{"compound": "Sn replacing In near the interface of an amorphous HfO2 layer on amorphous In2O3", "system": "6.6 Å into the amorphous In2O3 from interface 1", "method": "HISS", "remark": "one site in one model; shallow levels aren't counted", "stable charge across the gap of amorphous In2O3 [e]": 1}